Computed values

## PbSeS [P4/mbm], (1+1) SL
PET-MAD-S 1.6 (machine-learned potential) results
atomic volume: 25.6 Å3/atom